Simulation summary

Calculations on MgGeP2 in I-42d with SevenNet-l3i5 (machine-learned potential) yield a volume of 22.6 A^3/atom.
Calculations on monoclinic Ni3Ru4Rh in P2/m with vdW-DF3-opt2 yield a density of electronic states g(E) within roughly 0.2 eV on either side of the Fermi level of 1.369 states/eV per atom.
With DFT-PBEsol, we obtain for orthorhombic BiCa2CsO5 in Immm (remark: without LO-TO splitting) an ω_max(Γ) of 611 cm-1.
With MACE-MPA-0 (machine-learned potential), we obtain for orthorhombic Sn2Rh in Pnma (sheared by +5.4% between the [001] and [100] axes) an energy relative to the unstrained structure of 6.011 meV/atom and a σ_shear of 1.629 GPa.